| Formula | Space group | Theory | Average distance between In and its 12 nearest neighbours [Å] | Average distance between Tl and its 12 nearest neighbours [Å] |
|---|---|---|---|---|
| Ga6In3TlMg6 | C2 | PBEsol | 3.159 | 3.165 |